Computed values

| crystal | space group | method | formation enthalpy [eV atom⁻¹] |
|---|---|---|---|
| LN-type zinc metastannate | - | MACE-MPA-0 (machine-learned potential) | -1.68 |
| F3Li2Rb | I4/mmm, #139 | HSE06 hybrid DFT | -2.95 |